DFT results

Within SCAN, α-cesium lead trichloride (biaxially strained by -3% in the (001) plane, cell otherwise fixed) is found to have a mean electron mass of 0.25 electron masses.